Calculated properties

optB88-vdW gives BiSn2LaO6 (space group #148) (under uniaxial strain of +1.5% in the [11-20] direction) an electron band mass of 0.72 m₀.
DFT (PBEsol) predicts that CoLa2MgC (space group #123) (at a pressure of 8 GPa) has a cell volume per atom of 19.4 Å³/atom.
r2SCAN meta-GGA gives Ag3Ta5 (space group #12) a D(E) averaged from about 0.2 eV below to about 0.2 eV above EF of 0.806 states/eV per atom.
BEEF-vdW gives Pt5NiSnSi2 (space group I-4m2) an enthalpy of formation of -0.53 eV atom⁻¹.
DFT (PBEsol) predicts that GaHg3Sr (space group #107) has a cell volume per atom of 24.7 Å³/atom.
EAM (force field) predicts that Al7Ag (space group #225) has a shear modulus (VRH average) of 26.65 GPa, a Hill-averaged Young's modulus of 72.63 GPa, a second-order elastic constant C11 of 116.6 GPa, a second-order elastic constant C12 of 73.93 GPa, a second-order elastic constant C44 of 30.93 GPa and a Poisson's ratio (Hill) of 0.363.
r2SCAN meta-GGA predicts that InNi2Ce (space group #225) (remark: without LO-TO splitting) has a maximum zone-center phonon frequency (no LO-TO splitting) of 156 cm-1.
r2SCAN meta-GGA gives ZnSn3S4 (space group #166) a D(E) averaged from about 0.2 eV below to about 0.2 eV above EF of 0.069 states/eV per atom.
r2SCAN meta-GGA predicts that Cr3Pd7 (space group C2/m) (spins alternating (010) planes) has a D(E) averaged from about 0.4 eV below to about 0.4 eV above EF of 1.036 states/eV per atom, a maximum site-projected spin moment of 3.491 μB and a ΔE vs. ferromagnetic start of -103.3 meV per Cr atom.
HSEsol predicts that Cu2La2S5 (space group #84) has a theoretical bandgap of 0.00 eV.
HISS+SOC gives Li4Sc3InTe8 (space group C2/m) a theoretical lowest direct bandgap of 0.468 eV and a directionally averaged hole effective mass (harmonic mean) of 0.239 m₀.
r2SCAN meta-GGA gives Ru2W3Ta3 (space group #71) a cell volume per atom of 16.1 Å³/atom.
r2SCAN meta-GGA gives NiBa4SbO8 (space group #65) a directionally averaged hole effective mass (harmonic mean) of 0.883 m₀ and a maximum site-projected spin moment of 1.011 μB.
DFT (PBEsol) gives MnGe2 (space group #123) (NM calculation) a cell volume per atom of 14.4 Å³/atom.
HSE06 hybrid DFT predicts that V2LaO6 (space group #12) (ε_biax = +3% in the (010) plane, all other strains zero) has a theoretical bandgap of 0.00 eV.
DFT-LDA predicts that Pt10TiTa (space group #47) has a D(E) averaged from about 0.4 eV below to about 0.4 eV above EF of 0.749 states/eV per atom.